Computed values

HSE06 run on HgCdSeTe (P3m1) finished: computed smallest direct gap = 0.236 eV
HSE06 run on trigonal Na2CsCl3 (P-3m1) finished: formation energy = -1.92 eV/atom
HSE06 run on orthorhombic CoCdF5 (Immm), alternating spin-up and spin-down (001) planes finished: density = 4.384 g/cm³, mean distance to the nearest neighbour = 1.931 Å
HSE06+D3 run on trigonal S (P3221), (11-20) in-plane biaxial strain of +3% finished: computed band gap = 3.09 eV; vs expt.: unstrained S (native sulfur, Fddd): band gap 2.6 eV (approximate)
PET-MAD-S 1.6 (machine-learned potential) run on Ga3Tl3Se4Te2, freestanding sheet finished: formation energy = -0.38 eV/atom
OFR2 run on monoclinic SnReTeS2Se (Cm) finished: density of states within about 0.4 eV of the Fermi level = 0.407 states/eV per atom
r2SCAN run on orthorhombic Al2MoTi3 (Cmmm) finished: formation energy = -0.42 eV/atom
PBEsol run on monoclinic ordered Ta0.25Nb0.75As (Cm) finished: volume = 17.1 Å³/atom
HSE06 run on wolframite-type MnMoO4 (P2/c), -1.5% biaxial strain in the (001) plane finished: net magnetic moment = 0.83 μB/atom
r2SCAN run on rhombohedral CrMn2ZnO6 (R3) finished: formation energy = -2.06 eV/atom
PBEsol run on Sc4NiPt3Cu4Sn4 (P-43m), +3% biaxial strain in the (001) plane finished: density of states within about 0.4 eV of the Fermi level = 0.348 states/eV per atom, mean in-plane stress, positive in tension = 1.646 GPa
PBEsol run on HfZrTaSe6 (R3) (remark: doubtful: it includes the strain energy of another functional's geometry) finished: formation energy = -1.14 eV/atom